{"formula": "FeAsSe(110) slab", "sg": "#14", "case": "11.8 Å thick film", "xc": "r²SCAN+rVV10", "remark": "doubtful: it includes the strain energy of another functional's geometry", "E_surf [J/m²]": 1.5}
{"formula": "PbCdSe₂(10-10) slab", "sg": "#186", "case": "3.7 Å thick film", "xc": "PET-OMat-S (machine-learned potential)", "E_surf [J/m²]": 0.2}
{"formula": "AgCuSnTe₃(010) slab", "sg": "#11", "case": "4.3 Å thick film", "xc": "PET-OMat-S (machine-learned potential)", "E_surf [J/m²]": 0.2}
{"formula": "YNi₆Ge₆(10-11) slab", "sg": "#191", "case": "3.8 Å thick film", "xc": "HISS", "remark": "doubtful: it includes the strain energy of another functional's geometry", "E_surf [J/m²]": 1.5}
{"formula": "W3B", "sg": "Cmcm", "case": "(010) surface, 13.8 Å film", "xc": "OFR2", "remark": "doubtful: it includes the strain energy of another functional's geometry", "E_surf [J/m²]": 3.3}
{"formula": "Pd3Ag", "sg": "Pm-3m", "case": "(311) surface, 10.6 Å film", "xc": "BEEF-vdW", "remark": "doubtful: it includes the strain energy of another functional's geometry", "E_surf [J/m²]": 1.4}
{"formula": "KLiO", "sg": "Cmce", "case": "(001) surface, 12.8 Å film", "xc": "r²SCAN", "E_surf [J/m²]": 0.9}
{"formula": "In₃Se₂S₂(110) slab", "sg": "#12", "case": "7.4 Å thick film", "xc": "HSE06", "remark": "doubtful: it includes the strain energy of another functional's geometry", "E_surf [J/m²]": 0.4}
{"formula": "NbV₄Mn₅(101) slab", "sg": "#123", "case": "5.6 Å thick film", "xc": "r²SCAN+rVV10", "remark": "doubtful: it includes the strain energy of another functional's geometry", "E_surf [J/m²]": 3.9}
{"formula": "Fr2Tl3I5", "sg": "C2/m", "case": "(010) surface, 7.6 Å film", "xc": "r²SCAN+D3(BJ)-ATM", "E_surf [J/m²]": 0.2}
{"formula": "half-Heusler TiNiSb(110) slab", "case": "8.3 Å thick film", "xc": "r²SCAN", "E_surf [J/m²]": 1.2}
{"formula": "Ga₅P₂AsSb₂(100) slab", "sg": "#44", "case": "8.1 Å thick film", "xc": "MACE-MPA-0 (machine-learned potential)", "E_surf [J/m²]": 0.5}
{"formula": "monoclinic ZrO₂(001) slab", "case": "10.4 Å thick film", "xc": "WC", "remark": "doubtful: it includes the strain energy of another functional's geometry", "E_surf [J/m²]": 1.5, "experimental value": "ZrO2 (monoclinic, P21/c): mean surface energy 2.9 J/m² (surface enthalpy, hydrated surface, averaged over facets, calorimetry on nanoparticles)"}
{"formula": "L12 YPd₃(111) slab", "sg": "#221", "case": "4.7 Å thick film", "xc": "GGA-PBEsol", "E_surf [J/m²]": 1.5}
{"formula": "InPO4", "sg": "I-4", "case": "(100) surface, 7.8 Å film", "xc": "MACE-MPA-0 (machine-learned potential)", "E_surf [J/m²]": 0.4}
{"formula": "CaIrB", "sg": "C2/m", "case": "(100) surface, 10.4 Å film", "xc": "LDA", "remark": "doubtful: it includes the strain energy of another functional's geometry", "E_surf [J/m²]": 2.1}
{"formula": "Hf₂Ge(101) slab", "sg": "#140", "case": "8.2 Å thick film", "xc": "GGA-PBEsol", "E_surf [J/m²]": 2.2}
{"formula": "K₂LiInAs₂(010) slab", "sg": "#64", "case": "7.8 Å thick film", "xc": "TM", "remark": "doubtful: it includes the strain energy of another functional's geometry", "E_surf [J/m²]": 0.2}
{"formula": "InGa2AlO6", "sg": "C2/c", "case": "(110) surface, 13.0 Å film", "xc": "LDA (VWN)", "remark": "doubtful: it includes the strain energy of another functional's geometry", "E_surf [J/m²]": 1.2}
{"formula": "CrRh2Te4", "sg": "C2/m", "case": "(001) surface, 17.8 Å film", "xc": "GGA-PBEsol", "E_surf [J/m²]": 1.1}
{"formula": "SrAgBiSe₃(010) slab", "sg": "#11", "case": "4.2 Å thick film", "xc": "GGA-PBEsol", "E_surf [J/m²]": 0.4}
{"formula": "Mo4Cr5", "sg": "I4/mmm", "case": "(110) surface, 6.3 Å film", "xc": "MS1", "remark": "doubtful: it includes the strain energy of another functional's geometry", "E_surf [J/m²]": 3.0}
{"formula": "CaIn₂Bi₂(0001) slab", "sg": "#194", "case": "9.2 Å thick film", "xc": "HSE06", "remark": "doubtful: it includes the strain energy of another functional's geometry", "E_surf [J/m²]": 0.6}
{"formula": "Ru₂CoNiGe₄(010) slab", "sg": "#8", "case": "7.5 Å thick film", "xc": "r²SCAN", "E_surf [J/m²]": 1.6}